An O atom (bonded to 1 In and 2 Ga; 3.02 Å from the defect) at interstitial H (charge +1; as a hydroxyl; nearest metals Ga at 2.4 Å, Zn at 2.5 Å, In at 2.7 Å, Ga at 2.8 Å and In at 3.1 Å) in amorphous InGaZnO4 was studied in HSE06 on r2SCAN geometries (remark: such values missed their lab check; a learned potential made the glass), where its NQCC C_Q for ¹⁷O equals 5.59 MHz.